Computed values

Task: estimate the r2SCAN result for NiPt in R-3m.
Answer: nearest neighbours (Ni–Pt) 2.63 Å

Q: What does r²SCAN+rVV10 give for C8H32N4O16P4 in P-1, no. 2?
A: The nearest neighbours (H–O) is 0.98 Å, the nearest neighbours (H–N) is 1.04 Å, the nearest neighbours (C–H) is 1.09 Å and the nearest neighbours (P–O) is 1.48 Å.

Task: estimate the r2SCAN result for La2Rh4BiSb3 in P-4m2, no. 115.
Answer: nearest neighbours (Rh–Sb) 2.57 Å, nearest neighbours (Rh–Bi) 2.67 Å and nearest neighbours (La–Rh) 3.44 Å

Task: estimate the r2SCAN result for BaCaSn3 in Cmcm, no. 63.
Answer: nearest neighbours (Sn–Sn) 2.84 Å, nearest neighbours (Ca–Sn) 3.23 Å and nearest neighbours (Ba–Sn) 3.68 Å

Q: What does r2SCAN give for Pd6Cu2Zn in C2/m, no. 12?
A: The nearest neighbours (Pd–Zn) is 2.58 Å and the nearest neighbours (Pd–Cu) is 2.62 Å.

Task: estimate the r2SCAN result for Sc4CoIn in Immm, no. 71.
Answer: nearest neighbours (Sc–Co) 2.38 Å and nearest neighbours (Sc–In) 3.12 Å

Task: estimate the r²SCAN+U result for Mg3MnO4 in Pm-3m, no. 221.
Answer: nearest neighbours (Mg–O) 2.14 Å and nearest neighbours (Mn–O) 2.14 Å

Task: estimate the r²SCAN+rVV10 result for K2U3SnS8 in R3m, no. 160.
Answer: nearest neighbours (Sn–S) 2.63 Å, nearest neighbours (U–S) 2.63 Å and nearest neighbours (K–S) 3.02 Å

Task: estimate the r2SCAN result for GdAl2 in Fd-3m.
Answer: nearest neighbours (Al–Al) 2.79 Å and nearest neighbours (Gd–Al) 3.27 Å

Task: estimate the r²SCAN+rVV10 result for K2NaNpBr6 in P2_1/c, no. 14.
Answer: nearest neighbours (Np–Br) 2.88 Å, nearest neighbours (Na–Br) 2.90 Å and nearest neighbours (K–Br) 3.25 Å

Task: estimate the r²SCAN+rVV10 result for La3As2S in Immm, no. 71.
Answer: nearest neighbours (La–S) 3.03 Å and nearest neighbours (La–As) 3.04 Å

Q: What does r2SCAN give for NaBrF2 in P63/mmc?
A: The nearest neighbours (Br–F) is 1.99 Å and the nearest neighbours (Na–F) is 2.37 Å.

Q: What does r2SCAN give for CeIrSi in P2_13, no. 198?
A: The nearest neighbours (Ir–Si) is 2.33 Å and the nearest neighbours (Ce–Ir) is 3.07 Å.

Q: What does r²SCAN+rVV10 give for TlBaPuCl6 in P-31c, no. 163?
A: The nearest neighbours (Pu–Cl) is 2.72 Å, the nearest neighbours (Ba–Cl) is 3.07 Å and the nearest neighbours (Tl–Cl) is 3.17 Å.

Task: estimate the r2SCAN result for TlIrF6 in R-3, no. 148.
Answer: nearest neighbours (Ir–F) 1.89 Å and nearest neighbours (Tl–F) 2.94 Å

Task: estimate the r2SCAN result for Zr3CBiN in P-3m1, no. 164.
Answer: nearest neighbours (Zr–C) 2.27 Å, nearest neighbours (Zr–N) 2.28 Å and nearest neighbours (Zr–Bi) 3.10 Å

Q: What does r²SCAN+rVV10 give for C10H28N32O8 in P-1, no. 2?
A: The nearest neighbours (H–O) is 0.98 Å, the nearest neighbours (H–N) is 1.01 Å, the nearest neighbours (O–N) is 1.24 Å, the nearest neighbours (N–N) is 1.29 Å and the nearest neighbours (C–N) is 1.30 Å.

Q: What does r2SCAN give for Ag5As in Cm, no. 8?
A: The nearest neighbours (Ag–As) is 2.87 Å and the nearest neighbours (Ag–Ag) is 2.88 Å.

Task: estimate the r²SCAN+U result for Zn2VO4 in C2/m.
Answer: nearest neighbours (V–O) 1.87 Å and nearest neighbours (Zn–O) 1.89 Å

Q: What does r2SCAN give for MgTiAu2 in Pmmm, no. 47?
A: The nearest neighbours (Mg–Au) is 2.80 Å, the nearest neighbours (Ti–Ti) is 2.81 Å and the nearest neighbours (Ti–Au) is 2.82 Å.

Task: estimate the r²SCAN+rVV10 result for In3TeI7 in P3m1, no. 156.
Answer: nearest neighbours (In–Te) 2.85 Å and nearest neighbours (In–I) 2.94 Å

Q: What does r2SCAN give for Zr2CuAs in Amm2, no. 38?
A: The nearest neighbours (Cu–As) is 2.44 Å and the nearest neighbours (Zr–Cu) is 2.76 Å.

Task: estimate the r2SCAN result for Gd3N2S in P-3m1, no. 164.
Answer: nearest neighbours (Gd–N) 2.44 Å and nearest neighbours (Gd–S) 2.81 Å

Task: estimate the r²SCAN+rVV10 result for Rb2CaPaS4 in P2/m, no. 10.
Answer: nearest neighbours (Pa–S) 2.71 Å, nearest neighbours (Ca–S) 2.86 Å and nearest neighbours (Rb–S) 3.26 Å